First-principles data

At the optPBE-vdW level, PtCo3Al (space group Imm2) (on the lattice of PtCu3Al) shows a computed band gap Eg of 0.00 eV.

According to HSE03, Sc3Au4 (space group I4/mmm, #139) has a computed band gap Eg of 0.00 eV.

At the GGA-PBEsol level, MgHf3N4 (space group I4/mmm, #139) (+1.5% uniaxial strain along [001]) shows a computed band gap Eg of 0.00 eV.

According to GGA-PBEsol, In4N3P (space group Cm) has a computed band gap Eg of 0.00 eV.

According to LDA, RbTaI6 (space group C2/m, #12) has a computed band gap Eg of 0.72 eV.

At the PBEsol+DMFT level, InCuFe2S4 (space group I-42m, #121) shows a computed band gap Eg of 0.00 eV.

At the r2SCAN0 level, niobium pentoxide (space group Pbam, #55) shows a computed band gap Eg of 5.07 eV. Experimentally, Nb2O5 (phase not stated) has a band gap of 3.4 eV (approximate).

At the HSE06 level, phi-AgIn2 (space group I4/mcm, #140) (-1.5% uniaxial strain along [001]) shows a computed band gap Eg of 0.00 eV. Measurements on unstrained AgIn2 (C16, I4/mcm) find a band gap of 0 eV (a metal, no gap).